Simulation summary

We ran r2SCAN+rVV10 on K2SiTe4 (space group P-1) and found that its compression modulus is 14 GPa.
When NaInO2 (space group R-3m) is calculated with r²SCAN, the compression modulus is 105 GPa.
When orthorhombic UFeB2 (space group Pnma) is calculated with r²SCAN, the compression modulus is 152 GPa.
We ran r²SCAN on tetragonal Ba6ZnSn3Nb2O18 (space group I4/mmm) and found that its compression modulus is 149 GPa.
We ran r²SCAN on cubic Ba2InNbO6 (barium indium niobate) (space group Fm-3m) and found that its compression modulus is 157 GPa.
When Sm2CF2 (space group P-3m1) is calculated with r²SCAN, the compression modulus is 120 GPa.
We ran PBEsol on rhombohedral ErNb4C5 (space group R-3m) and found that its compression modulus is 278 GPa.
When rhombohedral (H3O)LiSO4 (space group R3) is calculated with r²SCAN, the compression modulus is 25 GPa.
We ran r²SCAN on rhombohedral LiBiO3 (lithium bismuthate) (space group R3c) and found that its compression modulus is 105 GPa.
When Na2PbO3 (space group C2/m) is calculated with r²SCAN, the compression modulus is 78 GPa.
When orthorhombic CdCl2 (cadmium chloride) (space group Pnnm) is calculated with r2SCAN+rVV10, the compression modulus is 41 GPa.
When NaPaXe2Cl6 (space group Fm-3m) is calculated with r2SCAN+rVV10, the compression modulus is 14 GPa.